Q: What does DFT-r2SCAN give for ferroelectric NaNO2?
A: The strongest IR peak position is 1247 1/cm, the IR intensity of the most intense mode is 973 km/mol, the total infrared intensity is 1253 km/mol and the highest polar longitudinal optical phonon frequency is 1385 1/cm.

Q: What does r2SCAN+rVV10 and r2SCAN give for Rb3BAs2 (C2/c)?
A: The strongest IR peak position is 994 1/cm, the IR intensity of the most intense mode is 1406 km/mol, the total infrared intensity is 1817 km/mol and the highest polar longitudinal optical phonon frequency is 1025 1/cm.

Task: estimate the r2SCAN+U and HSE06 result for La3MnO6 (Cmc21).
Answer: strongest IR peak position 274 1/cm, IR intensity of the most intense mode 1014 km/mol, total infrared intensity 9154 km/mol and highest polar longitudinal optical phonon frequency 656 1/cm

Q: What does r2SCAN+U and HSE06 give for CaTiW(PO4)3 (Cc)?
A: The strongest IR peak position is 926 1/cm, the IR intensity of the most intense mode is 2344 km/mol, the total infrared intensity is 18627 km/mol and the highest polar longitudinal optical phonon frequency is 1261 1/cm.

Q: What does DFT-r2SCAN give for Ag2SiS3 (P21/c)?
A: The strongest IR peak position is 551 1/cm, the IR intensity of the most intense mode is 613 km/mol, the total infrared intensity is 1775 km/mol and the highest polar longitudinal optical phonon frequency is 592 1/cm.

Task: estimate the r2SCAN+rVV10 and r2SCAN result for CdSb2 (Pna21).
Answer: strongest IR peak position 116 1/cm, IR intensity of the most intense mode 23.6 km/mol, total infrared intensity 125 km/mol and highest polar longitudinal optical phonon frequency 186 1/cm

Q: What does r2SCAN+U and HSE06 give for Fe2(SeO4)3 (P21/c)?
A: The strongest IR peak position is 840 1/cm, the IR intensity of the most intense mode is 1275 km/mol, the total infrared intensity is 14096 km/mol and the highest polar longitudinal optical phonon frequency is 991 1/cm.

Task: estimate the r2SCAN and PBEsol+U result for MgMn2Se3 (Immm).
Answer: strongest IR peak position 145 1/cm, IR intensity of the most intense mode 522 km/mol, total infrared intensity 2318 km/mol and highest polar longitudinal optical phonon frequency 269 1/cm

Q: What does DFT-r2SCAN give for Cu2CdO4 (I41/a)?
A: The strongest IR peak position is 663 1/cm, the IR intensity of the most intense mode is 793 km/mol, the total infrared intensity is 2294 km/mol and the highest polar longitudinal optical phonon frequency is 694 1/cm.

Task: estimate the DFT-r2SCAN result for Dy2O3 (Ia-3).
Answer: strongest IR peak position 280 1/cm, IR intensity of the most intense mode 1684 km/mol, total infrared intensity 3890 km/mol and highest polar longitudinal optical phonon frequency 606 1/cm

Q: What does r2SCAN+U and HSE06 give for CaMgCoF6 (P-31c)?
A: The strongest IR peak position is 389 1/cm, the IR intensity of the most intense mode is 925 km/mol, the total infrared intensity is 2269 km/mol and the highest polar longitudinal optical phonon frequency is 559 1/cm.

Q: What does DFT-r2SCAN give for Na2CuAs (Cmcm)?
A: The strongest IR peak position is 117 1/cm, the IR intensity of the most intense mode is 147 km/mol, the total infrared intensity is 626 km/mol and the highest polar longitudinal optical phonon frequency is 306 1/cm.

Q: What does r2SCAN+U and HSE06 give for AgCoF3 (R-3c)?
A: The strongest IR peak position is 431 1/cm, the IR intensity of the most intense mode is 298 km/mol, the total infrared intensity is 1051 km/mol and the highest polar longitudinal optical phonon frequency is 501 1/cm.

Task: estimate the DFT-r2SCAN result for RbLuO2 (R-3m).
Answer: strongest IR peak position 237 1/cm, IR intensity of the most intense mode 1839 km/mol, total infrared intensity 2435 km/mol and highest polar longitudinal optical phonon frequency 501 1/cm

Task: estimate the DFT-r2SCAN result for BaPd2S4 (P21/m).
Answer: strongest IR peak position 469 1/cm, IR intensity of the most intense mode 171 km/mol, total infrared intensity 849 km/mol and highest polar longitudinal optical phonon frequency 476 1/cm

Task: estimate the r2SCAN+rVV10 and r2SCAN result for Ba2Sr3CaTe6 (C2/m).
Answer: strongest IR peak position 125 1/cm, IR intensity of the most intense mode 344 km/mol, total infrared intensity 2069 km/mol and highest polar longitudinal optical phonon frequency 175 1/cm

Q: What does r2SCAN+rVV10 and r2SCAN give for MgCdTe2 (Pm)?
A: The strongest IR peak position is 237 1/cm, the IR intensity of the most intense mode is 182 km/mol, the total infrared intensity is 615 km/mol and the highest polar longitudinal optical phonon frequency is 283 1/cm.

Q: What does r2SCAN+rVV10 and r2SCAN give for PO2F (P212121)?
A: The strongest IR peak position is 971 1/cm, the IR intensity of the most intense mode is 516 km/mol, the total infrared intensity is 2323 km/mol and the highest polar longitudinal optical phonon frequency is 1428 1/cm.

Q: What does DFT-r2SCAN give for hexagonal RbMgF3 (P63/mmc)?
A: The strongest IR peak position is 443 1/cm, the IR intensity of the most intense mode is 372 km/mol, the total infrared intensity is 1094 km/mol and the highest polar longitudinal optical phonon frequency is 535 1/cm.

Task: estimate the DFT-r2SCAN result for AgGeBO4 (I-4).
Answer: strongest IR peak position 888 1/cm, IR intensity of the most intense mode 2815 km/mol, total infrared intensity 5722 km/mol and highest polar longitudinal optical phonon frequency 1037 1/cm

Q: What does r2SCAN and HSE06 give for PtAuTeO6 (C2/c)?
A: The strongest IR peak position is 519 1/cm, the IR intensity of the most intense mode is 1343 km/mol, the total infrared intensity is 4740 km/mol and the highest polar longitudinal optical phonon frequency is 668 1/cm.

Task: estimate the r2SCAN+rVV10 and PBEsol+U result for BaLa2MnSe5 (I4/mcm).
Answer: strongest IR peak position 129 1/cm, IR intensity of the most intense mode 443 km/mol, total infrared intensity 2527 km/mol and highest polar longitudinal optical phonon frequency 295 1/cm

Task: estimate the r2SCAN+rVV10 and HSE06 result for C14H14CoN2O8 (P-1).
Answer: strongest IR peak position 3371 1/cm, IR intensity of the most intense mode 5780 km/mol, total infrared intensity 21568 km/mol and highest polar longitudinal optical phonon frequency 3410 1/cm

Task: estimate the DFT-r2SCAN result for K2TiO3 (Cmcm).
Answer: strongest IR peak position 361 1/cm, IR intensity of the most intense mode 1918 km/mol, total infrared intensity 3836 km/mol and highest polar longitudinal optical phonon frequency 858 1/cm

Task: estimate the r2SCAN+rVV10 and r2SCAN result for Cs2Pd3Se4 (Fmmm).
Answer: strongest IR peak position 231 1/cm, IR intensity of the most intense mode 71.0 km/mol, total infrared intensity 321 km/mol and highest polar longitudinal optical phonon frequency 249 1/cm

Q: What does r2SCAN+U and HSE06 give for inverse weberite MnVF5·2H2O?
A: The strongest IR peak position is 3638 1/cm, the IR intensity of the most intense mode is 1865 km/mol, the total infrared intensity is 6804 km/mol and the highest polar longitudinal optical phonon frequency is 3680 1/cm.

Task: estimate the r2SCAN and PBEsol+U result for Zn2MnSe3 (Cc).
Answer: strongest IR peak position 199 1/cm, IR intensity of the most intense mode 175 km/mol, total infrared intensity 1016 km/mol and highest polar longitudinal optical phonon frequency 249 1/cm

Q: What does r2SCAN+U and HSE06 give for La2MgMnO6 (R-3)?
A: The strongest IR peak position is 377 1/cm, the IR intensity of the most intense mode is 2139 km/mol, the total infrared intensity is 9280 km/mol and the highest polar longitudinal optical phonon frequency is 717 1/cm.

Q: What does DFT-r2SCAN give for Ag2HgGeS4 (Pc)?
A: The strongest IR peak position is 371 1/cm, the IR intensity of the most intense mode is 343 km/mol, the total infrared intensity is 2186 km/mol and the highest polar longitudinal optical phonon frequency is 392 1/cm.

Q: What does PBEsol+U give for Yb2O2S (P-3m1)?
A: The strongest IR peak position is 387 1/cm, the IR intensity of the most intense mode is 1708 km/mol, the total infrared intensity is 3491 km/mol and the highest polar longitudinal optical phonon frequency is 533 1/cm.

Task: estimate the DFT-r2SCAN result for ScNbIr2Sb2 (Pmn21).
Answer: strongest IR peak position 223 1/cm, IR intensity of the most intense mode 324 km/mol, total infrared intensity 1916 km/mol and highest polar longitudinal optical phonon frequency 275 1/cm

Task: estimate the r2SCAN+rVV10 and r2SCAN result for K2SeBr6 (P4/mnc).
Answer: strongest IR peak position 216 1/cm, IR intensity of the most intense mode 757 km/mol, total infrared intensity 1396 km/mol and highest polar longitudinal optical phonon frequency 252 1/cm